First-principles data

Task: estimate the OFR2 result for WMo2 in P4/nmm, tetragonal (remark: doubtful).
Answer: density of states within about 0.2 eV of the Fermi level 0.537 states/eV per atom

Task: estimate the SOGGA result for Ca2IrZnC in P4/mmm, tetragonal.
Answer: density of states within about 0.2 eV of the Fermi level 0.449 states/eV per atom

Task: estimate the r²SCAN+SOC result for Mo2Rh in I4/mmm, tetragonal.
Answer: density of states within about 0.2 eV of the Fermi level 0.448 states/eV per atom, mean Fermi velocity 6.611 10⁵ m/s, Drude plasma energy (mean over directions) 6.413 eV, Drude plasma energy (in the basal plane) 6.721 eV, Drude plasma energy (along c) 5.747 eV and resistivity times mean free path, ρλ (mean over directions) 9.550 10⁻¹⁶ Ω m²

Q: What does LDA+U give for CaRhGa in P4/nmm, tetragonal?
A: The density of states within about 0.2 eV of the Fermi level is 0.330 states/eV per atom.

Task: estimate the HISS result for BiInSb2Te6 in Imm2, orthorhombic (remark: doubtful).
Answer: density of states within about 0.2 eV of the Fermi level 0.383 states/eV per atom

Q: What does HISS give for ZnSnBi2 in I-42d, tetragonal (under uniaxial strain of +1.5% in the [001] direction, other dimensions fixed)?
A: The density of states within about 0.2 eV of the Fermi level is 0.013 states/eV per atom, the energy relative to the unstrained cell is 1.491 meV/atom and the uniaxial stress, positive in tension is 0.939 GPa.

Task: estimate the r2SCAN meta-GGA result for PtAuGa in P63/mmc, hexagonal.
Answer: density of states within about 0.2 eV of the Fermi level 0.320 states/eV per atom

Task: estimate the mBEEF result for In2PbBi2 in C2/m, monoclinic (remark: doubtful).
Answer: density of states within about 0.2 eV of the Fermi level 0.361 states/eV per atom

Task: estimate the DFT-LDA result for LaCaAuAg in F-43m, cubic.
Answer: density of states within about 0.2 eV of the Fermi level 0.704 states/eV per atom and mean Fermi velocity 4.569 10⁵ m/s

Q: What does DFT (PBEsol) give for CdMoN2 in P63mc (on the lattice of ZnMoN2)?
A: The density of states within about 0.2 eV of the Fermi level is 0.063 states/eV per atom.

Task: estimate the optPBE-vdW result for AgHgBi2As2 in Pm.
Answer: density of states within about 0.2 eV of the Fermi level 0.377 states/eV per atom

Q: What does DFT (PBEsol) give for Mg2RuCd in Imm2 (on the lattice of Mg2RuIn)?
A: The density of states within about 0.2 eV of the Fermi level is 0.543 states/eV per atom, the mean Fermi velocity is 4.482 10⁵ m/s, the Drude plasma energy (mean over directions) is 4.404 eV and the resistivity times mean free path, ρλ (mean over directions) is 12.58 10⁻¹⁶ Ω m².

Q: What does rVV10 give for HgSnSe in Cmme, orthorhombic (biaxial ε∥ = -1%, (001) plane)?
A: The density of states within about 0.2 eV of the Fermi level is 0.120 states/eV per atom, the energy relative to the unstrained cell is 1.790 meV/atom and the mean in-plane stress, positive in tension is -1.067 GPa.

Q: What does HSE06 hybrid DFT give for ZrTiGe in I4/mmm, tetragonal?
A: The density of states within about 0.2 eV of the Fermi level is 0.772 states/eV per atom.

Q: What does WC give for PdPt5Ag2 in Immm (+1.6% uniaxial strain along [001])?
A: The density of states within about 0.2 eV of the Fermi level is 0.968 states/eV per atom.

Q: What does TM give for LaAu2ZnGa in I-4m2, tetragonal (in the unit cell of SrAu2ZnGa)?
A: The density of states within about 0.2 eV of the Fermi level is 0.639 states/eV per atom.

Q: What does r2SCAN meta-GGA give for MgSnTe2 in R-3m, rhombohedral (at 1 GPa)?
A: The density of states within about 0.2 eV of the Fermi level is 0.018 states/eV per atom.

Q: What does SCAN give for MoCr7 in I4/mmm, tetragonal (biaxial ε∥ = -2%, (001) plane)?
A: The density of states within about 0.2 eV of the Fermi level is 0.617 states/eV per atom.

Task: estimate the r2SCAN meta-GGA result for CuCoP in P4/nmm, tetragonal.
Answer: density of states within about 0.2 eV of the Fermi level 0.595 states/eV per atom, spin polarisation near the Fermi level 34.48 % and largest spin moment on one atom 0.440 μB

Task: estimate the HSE06 hybrid DFT result for W3VCN in Imm2, orthorhombic (biaxial ε∥ = -3%, (010) plane).
Answer: density of states within about 0.2 eV of the Fermi level 0.260 states/eV per atom, energy relative to the unstrained cell 57.99 meV/atom and mean in-plane stress, positive in tension -28.47 GPa

Q: What does DFT-LDA give for BaIrGe2 in R-3m, rhombohedral?
A: The density of states within about 0.2 eV of the Fermi level is 0.594 states/eV per atom, the mean Fermi velocity is 4.189 10⁵ m/s, the shear modulus (Hill average) is 34.40 GPa, the Young's modulus (Hill average) is 91.94 GPa, the elastic constant C11 is 171.9 GPa and the elastic constant C12 is 91.59 GPa.

Task: estimate the r2SCAN meta-GGA result for Hf2ZrRh in P4/mmm (-0.8% uniaxial strain along [110]).
Answer: density of states within about 0.2 eV of the Fermi level 0.867 states/eV per atom, mean Fermi velocity 3.624 10⁵ m/s, energy relative to the unstrained cell 0.504 meV/atom and uniaxial stress, positive in tension -1.034 GPa

Task: estimate the r²SCAN-L result for LaPdP in P-6m2, hexagonal.
Answer: density of states within about 0.2 eV of the Fermi level 0.290 states/eV per atom and mean Fermi velocity 3.119 10⁵ m/s

Task: estimate the HSE06 hybrid DFT result for Cd2Au3Si in R-3m, rhombohedral.
Answer: density of states within about 0.2 eV of the Fermi level 0.272 states/eV per atom